First-principles data

When CH3CH2I adsorbed on Ru(0001) precovered with 1.3 PhEt per nm² (1.59 nm² cell, PhEt: ethylbenzene) is calculated with optB88-vdW//rev-vdW-DF2 (remark: the same calculation in rev-vdW-DF2 missed its lab check on clean surfaces; the clean surface's cell may differ in width), the adsorption energy penalty vs. the clean surface (positive = weaker binding) is 0.16 eV.
When the band of the scissor of BH2 bonded to two Ge (one mode per cell) at the reacting site after the step B2H6(g) → BH3* + BH3(g) (at the two atoms of one dimer (bare Ge and bare Ge)) on otherwise hydrogen-saturated 2×1 germanium (001) surface (slab model with a cell area of 2.6 nm²) is calculated with PBEsol (remark: not checked against measurements; the product may have lower forms; rough, from few k-points), the total in-plane IR intensity per cell (both components added) is 0.9 km/mol.
We ran r2SCAN on La on Ru's site in amorphous Ru46W28N26 (mean over sites) (remark: not checked against measurements; a learned potential made the glass; only 2 sites gave a value) and found that its site-substitution energy against elemental bulk La and Ru is 0.13 eV.
We ran HSE06 on r²SCAN geometries on an O atom (bonded to 4 In at 2.11 to 2.24 Å) in In2O3 (amorphous) (no defects, quench #5) (remark: such values missed their lab check; a learned potential made the glass) and found that its ¹⁷O C_Q is -2.21 MHz.
We ran r²SCAN+rVV10 on the added Hf atom (originally bonded to 6 F) carrying 3 C2H5 (the surface has 3 F fewer) on HfF4(100) slab with one more HfF4 unit (in-plane supercell area: 1.52 nm2) and found that its Bader charge q of the hafnium atom is 2.33 e, its total Bader charge of the ligands is -1.46 e, its Δz of the Hf atom (positive outward) is 0.95 angstrom, its minimum bond length of the Hf atom to the surface is 2.19 angstrom and its number of surface atoms still bonded to the Hf atom is 2.
When B on Ga's site next to Be on Ga's site in wurtzite GaN in P63mc (charge 0, Cs symmetry, local vibrational mode: the 6th highest of 11, in a phonon gap) is calculated with r2SCAN (remark: its lab check passed, but had no case like this), the harmonic wavenumber shift Δν for ¹⁵N-for-¹⁴N substitution at one nitrogen atom 1.69 Å from the defect's beryllium is -5.1 1/cm.
When N2H4* → 2 NH2* on CO-precovered Mo(110) (12.5 CO/nm²) (periodic surface cell of 1.12 square nanometres) is calculated with RPBE//rev-vdW-DF2, the reverse activation energy relative to the separately adsorbed products is 2.27 eV and the change in transition-state energy from the clean surface, with both energies relative to the gas is 2.15 eV.
We ran PBEsol on an interstitial Ga atom in bromellite (beryllium oxide) (most stable configuration on the diffusion path) (remark: a rival form or path lies close; not checked against measurements) and found that its relaxation volume for q = +1, EF at the VBM is 20.4 Å3 and its relaxation volume in charge state +1 with the Fermi level at the conduction band minimum is 28.1 Å3.
When Si/Ti-terminated Ti5Si3(0001) with F at the transition state for inward diffusion (10.4 F/nm² (5/cell), weakest-bound adatom, surface ↔ subsurface (≤ 2.15 Å deep), most stable site of each, rest on the surface) is calculated with rev-vdW-DF2, the vibrational wavenumber of F in the frozen host (lower of two modes normal to the path) is 240 1/cm and the frozen-host vibration frequency of the fluorine atom for the harder of its two modes transverse to the path is 430 1/cm.
We ran HSE06 on r²SCAN geometries on an In atom (bonded to 6 O at 2.14 to 2.41 Å) in amorphous In-Ga-Zn-O (In:Ga:Zn = 2:1:1) (no defects, quench #8) (remark: such values missed their lab check, which had only other elements; a learned potential made the glass) and found that its ¹¹⁵In quadrupole coupling C_Q (eQV_zz/h) is 230 MHz.
When a C atom (in C4H10AlO4; bonded to 3 H and C; one of 2 alike) of the adsorbed product of the step O-AlMe(OiPr)* + O3 → O-AlMe(OCMe2-OOOH)* (earlier: AlMe2(OiPr) monomer binds at O-H and loses Me as CH4) on surface-hydroxylated (0001) α-Al2O3 (areal density of bridging OH = 15.3 nm⁻²) (0.73 nm⁻² coverage) is calculated with r²SCAN on r²SCAN+rVV10 geometries (remark: the product may have lower forms), the ground-state partial charge on C from Bader analysis is 0.01 e, the Bader atomic charge q(C) in the core-hole final state, hole charge counted is -1.10 e, the increase in the adsorbate's Bader electron population with the core hole (an overestimate of the charge transfer) is 0.07 and the CLS_max − CLS_min for C 1s over like atoms (initial state) is 0.26 eV.
We ran rev-vdW-DF2 on the reaction Zr(CH3)Cp2* → ZrCp2* + CH3* on Si-terminated ZrSi2(021) (axes c < a < b) (remark: this method missed its lab check) and found that its reaction barrier measured from the adsorbed reactant is 0.59 eV.
We ran HSE06 + transition-state theory with r²SCAN prefactors on H interstitial in amorphous In-Sn-O (In:Sn = 5:1) (155-atom model no. 1) (remark: a learned potential made the glass; the activation energy is too high, to judge by measurements on In-Ga-Zn oxides) and found that its log10 diffusion coefficient (cm²/s) of the defect with charge +1 at T = 100 °C is -19.3, its log10 diffusion coefficient (cm²/s) of the defect with charge +1 at T = 200 °C is -15.7, its log10 diffusion coefficient (cm²/s) of the defect with charge +1 at T = 300 °C is -13.4 and its log10 diffusion coefficient (cm²/s) of the defect with charge +1 at T = 400 °C is -11.7.
When an In atom (bonded to 5 O; 3.28 Å from the defect) at an O vacancy (charge 0; the missing O was bonded to 1 In and 2 Ga; nearest metals Ga at 1.4 Å, Ga at 1.5 Å, In at 3.3 Å, In at 3.4 Å and Ga at 3.5 Å) in amorphous In-Ga-Zn-O (In:Ga:Zn = 1:2:1) is calculated with r2SCAN (remark: such values missed their lab check, which had only other elements; a learned potential made the glass; includes a lasting rearrangement of the glass), the ¹¹⁵In quadrupole coupling C_Q (eQV_zz/h) is 243 MHz and the ηQ is 0.74.
We ran r2SCAN on a zirconium–oxygen divacancy in HZO in Pc, no. 7 (O site, 1 Hf + 2 Zr neighbours at a mean 2.11 Å, net moment 1 μB at charge +1 and 0 μB at charge 0, metastable form at charge +1) (remark: the host also self-traps holes; from an extrapolated curve; such barriers missed their lab check, and real ones can be far lower) and found that its classical h⁺ capture barrier (CCD curve crossing, q_initial = 0) is 0.12 eV and its Eb (Marcus), hole capture, q = 0 is 0.14 eV.
We ran HSE06 on a NH-decorated O vacancy near the interface of monoclinic HfO2(001) on an amorphous SiO2 layer (at a depth of 0.2 Å in monoclinic HfO2 from interface 1) (remark: one site in one model) and found that its net spin magnetic moment in charge state +1 is 1 μ_B and its largest Hirshfeld atomic magnetic moment, on O, in charge state +1 is 0.78 μ_B.
We ran r2SCAN on an O atom (neighbours Ga at 1.83 Å (which has 5 O), Ga at 1.93 Å (6 O), Zn at 2.10 Å (4 O), Ga at 2.12 Å (5 O); 3.88 Å from the defect) at an O vacancy (charge +2; the missing O was bonded to 1 In, 1 Ga and 1 Zn; nearest metals Zn at 2.2 Å, In at 2.4 Å, Ga at 2.7 Å, Ga at 3.2 Å and Ga at 3.8 Å) in amorphous In-Ga-Zn oxide (In:Ga:Zn = 1:4:1) (remark: not checked against measurements; a learned potential made the glass; without the cell's charged background, about 0.2 eV higher per unit of positive charge; with the core hole its sign may differ) and found that its initial-state contribution to the O 1s binding energy shift from the average over O atoms in the defect-free film is 0.71 eV and its ΔEB(O 1s, initial state) with respect to the same site in the defect-free cell is 0.53 eV.
We ran r²SCAN+rVV10 on one Ar atom in amorphous Na2Si2O5 (at one cell's lowest site, centred 2.63 Å from the nearest atom of the undisturbed glass, closest contact Ar to Na 2.80 Å, at rest) (remark: a learned potential made the glass) and found that its highest harmonic frequency of the guest (host atoms fixed) is 170 1/cm, its 2nd highest harmonic frequency from the guest-only partial Hessian is 100 1/cm and its 3rd highest harmonic frequency of the guest (host atoms fixed) is 80 1/cm.
When the reaction Si-O-H* + AlMe3 → Si-O-AlMe2* + CH4 (next cycle's ligand exchange; following O-H* + SiCl4 → O-SiCl3* + HCl and then O-SiCl3* + H2O → O-SiCl2(OH)* + HCl and then O-SiCl2(OH)* + H2O → O-SiCl(OH)2* + HCl and then O-SiCl(OH)2* + H2O → O-Si(OH)3* + HCl; the grafted Si is bonded to one O of the surface) on (101) face of α-cristobalite (SiO2) bearing 4.9 single silanols (≡Si–OH) per square nanometre (computational cell spanning 1.63 nm^2) is calculated with transition-state theory on RPBE//r²SCAN+rVV10 (remark: r2SCAN+rVV10 missed its lab check on barriers), the base-10 logarithm of the forward reaction rate (s⁻¹ per vacant site) for the gaseous reactant at 1 Torr and 400 °C is -0.3, the log_10 k(100 °C) for barrier crossing by the adsorbed reactant (k in s⁻¹) is 9.0, the log_10 k(200 °C) for barrier crossing by the adsorbed reactant (k in s⁻¹) is 9.9, the log_10 k(300 °C) for barrier crossing by the adsorbed reactant (k in s⁻¹) is 10.5 and the log_10 k(400 °C) for barrier crossing by the adsorbed reactant (k in s⁻¹) is 10.9.
When Nb_4 supported on bare W2N(001) with the tetragonal β-Mo2N structure (most favorable adsorption geometry found, cluster unreacted with the surface) is calculated with r²SCAN+rVV10 (remark: this method missed its lab check; rests on an intact structure that is metastable against reacting with the surface; the program warned about an electronic state; the slab's magnetism may be an artefact; the surface is metastable, as it has a lower form), the −E_form per atom of the adsorbed cluster, relative to isolated adatoms (positive = stable) is 0.66 eV, the energy to remove one atom from the cluster as an isolated adatom is 1.32 eV, the excess energy per atom relative to the bulk metal is 0.47 eV, the Eb/n relative to isolated gas-phase atoms (positive = bound) is 6.29 eV and the binding energy relative to separate adsorbed clusters of 2 and 2 atoms (positive if bound) is 1.87 eV.
We ran HSE06 on an O atom (bonded to 3 Al at 1.72 to 1.93 Å; 2.9 Å from the defect's centre; 2.9 Å into the amorphous Al2O3 from the interface) at an O vacancy with 2 N in place of 2 O beside it (charge +3; spin moment 1 μB; 0.5 Å into the amorphous Al2O3 from the interface) in a stack of a-Al2O3/a-InGaZnO4 stack (remark: one small model of the interface; includes a wider rearrangement of the stack; an unsure alignment; atoms move off their sites) and found that its q_IAO(O) in the ground state is -0.89 e.
We ran ωB97M-V//r²SCAN+rVV10 with a CCSD(T) cluster correction on the reaction NH3(g) → NH2* + H* (dissociative adsorption) at the two atoms of one dimer (bare C and bare C) on otherwise H-terminated diamond(001)-(2×1) surface (1.01 nm² simulation cell) (remark: r2SCAN+rVV10 missed its lab check on barriers) and found that its activation barrier from the adsorbed state is 0.79 eV, its transition state energy with respect to the isolated reactants is 0.56 eV and its reverse activation barrier Ea(rev) is 3.39 eV.
When an MFM capacitor at 0 V (ferroelectric: tetragonal P4mm PbZr0.5Ti0.5O3 (001), both electrodes: V (001)) (17 cation planes thick, ending in (Zr,Ti)O2, ordered alloy, bcc V strained to fit the film, abrupt single-domain model, planes counted from the interface that the polarization points away from) is calculated with r²SCAN+rVV10 (remark: not checked against measurements; the electrode is strained by up to 5.3%), the average cation Bader charge in cation layer 1 is 2.31 e, the average cation Bader charge in cation layer 2 is 1.40 e, the average cation Bader charge in cation layer 3 is 2.45 e, the average cation Bader charge in cation layer 4 is 1.40 e, the average cation Bader charge in cation layer 5 is 2.46 e and the average cation Bader charge in cation layer 6 is 1.40 e.
We ran r2SCAN on an O atom (bonded to 4 Zn; 3.92 Å from the defect) at interstitial H (charge +1; as a hydroxyl; nearest metals Zn at 2.3 Å, Zn at 2.4 Å, In at 2.6 Å, In at 2.8 Å and In at 2.9 Å) in amorphous In-Zn mixed oxide with a molar In-to-Zn ratio of 1:3 (remark: such values missed their lab check; a learned potential made the glass) and found that its ¹⁷O C_Q is -2.15 MHz and its ηQ is 0.59.